Computed values

monoclinic intermetallic SrYPt₂Ga₂ (#12), point defect Vac_Sr×, 24-atom supercell, referenced to the pure elements by GGA-PBEsol => E_form 3.52 eV
monoclinic MgHf₄S₈ (magnesium hafnium sulfide) (#12), point defect Mg_Hf× (site 1 of 2), 26-atom supercell, referenced to the pure elements by HSE06 (remark: doubtful: it includes the strain energy of another functional's geometry) => E_form 0.57 eV
tetragonal intermetallic Ti₂NbMo₅ (#139), point defect Nb_Mo× (next to 8 Mo), 32-atom supercell, referenced to the pure elements by HSE06 (remark: doubtful: it includes the strain energy of another functional's geometry) => E_form 0.02 eV
tetragonal Cs₂Cd₂AsBi (#99), point defect Vac_As×, 24-atom supercell, referenced to the pure elements by PET-OMat-S (machine-learned potential) => E_form 1.76 eV
Ru2RhPt (P4mm), neutral Pt-on-Rh antisite, 32-atom cell, from the pure elements by GGA-PBEsol => E_form -0.13 eV
VMoPt4Si6 (Pm), neutral Si vacancy (site 1 of 6), 24-atom cell, from the pure elements by GGA-PBEsol => E_form 3.00 eV
Ir3InAl2 (P4/mmm), neutral Ir vacancy (8-fold site), 24-atom cell, from the pure elements by r²SCAN+SOC => E_form 1.83 eV
trigonal NaLiTa₂S₄ (sodium lithium tantalum sulfide) (#164), point defect Li_Na×, 72-atom supercell, referenced to the pure elements by LDA (remark: doubtful: it includes the strain energy of another functional's geometry) => E_form -0.03 eV
AuCu3-type YTl3 (Pm-3m), neutral Y-on-Tl antisite, 32-atom cell, Tl-rich by vdW-DF3-opt1 (remark: doubtful: it includes the strain energy of another functional's geometry) => E_form 0.89 eV
rhombohedral intermetallic Fe₇Ni (#166), point defect Vac_Fe× (site 4 of 4), Fe-rich limit, 32-atom supercell by r²SCAN (remark: doubtful: it includes the strain energy of another functional's geometry) => E_form 1.94 eV
monoclinic ZrSnS₃Se (#8), point defect Vac_S× (site 3 of 3), 36-atom supercell, referenced to the pure elements by r²SCAN+rVV10 => E_form 1.66 eV
trigonal HfPdSi (hafnium palladium silicide) (#157), point defect Vac_Si× (next to 3 Hf and 6 Pd), 27-atom supercell, referenced to the pure elements by GGA-PBEsol => E_form 1.82 eV
monoclinic In₂GaP₂As (#8), point defect Vac_Ga×, 36-atom supercell, referenced to the pure elements by r²SCAN => E_form 4.42 eV
In7GaAs6Sb2 (Pm), neutral O interstitial, 32-atom cell, from the pure elements by MACE-MPA-0+D3(BJ) (machine-learned potential) => E_form -1.30 eV
rhombohedral KNaHg₂Br₆ (potassium sodium mercury bromide) (#148), point defect Vac_Na×, 40-atom supercell, referenced to the pure elements by SG4 => E_form 4.01 eV
monoclinic Cd₅SSeTe₃ (#8), point defect Seᵢ×, 30-atom supercell, referenced to the pure elements by MACE-MPA-0+D3(BJ) (machine-learned potential) => E_form 0.74 eV
tetragonal ZrCrB (zirconium chromium boride) (#129), point defect Bᵢ×, 24-atom supercell, referenced to the pure elements by optB88-vdW (remark: doubtful: it includes the strain energy of another functional's geometry) => E_form 0.99 eV
Hf3Ta3NbC7 (P1), neutral Hf vacancy (site 3 of 3), 28-atom cell, from the pure elements by LDA (remark: doubtful: it includes the strain energy of another functional's geometry) => E_form 7.34 eV
monoclinic CsNaPtAs₂ (cesium sodium platinum arsenide) (#15), point defect Vac_As×, 30-atom supercell, referenced to the pure elements by PET-OMat-S (machine-learned potential) => E_form 1.19 eV
triclinic intermetallic Ba₈Sr₂Ca (#2), point defect Vac_Ba× (next to 7 Ba and 1 Sr), 33-atom supercell, referenced to the pure elements by vdW-DF3-opt1 (remark: doubtful: it includes the strain energy of another functional's geometry) => E_form 1.02 eV
cubic Ni₆Zn₂C (nickel zinc carbide) (#225), point defect Vac_Zn×, 36-atom supercell, referenced to the pure elements by GGA-PBEsol => E_form 2.61 eV
rhombohedral Ga₆N₅P (#146), point defect Vac_N× (site 1 of 3), 24-atom supercell, referenced to the pure elements by HSE06 (remark: doubtful: it includes the strain energy of another functional's geometry) => E_form 3.11 eV
arsenic trioxide (As₂O₃), point defect Vac_O× (site 1 of 3) in a sheet, O-rich limit, 20-atom supercell by LDA (remark: doubtful: it includes the strain energy of another functional's geometry) => E_form 2.89 eV
tetragonal ScAl₅N₆ (scandium aluminum nitride) (#115), point defect Vac_Sc×, 48-atom supercell, referenced to the pure elements by HSE06 (remark: doubtful: it includes the strain energy of another functional's geometry) => E_form 9.59 eV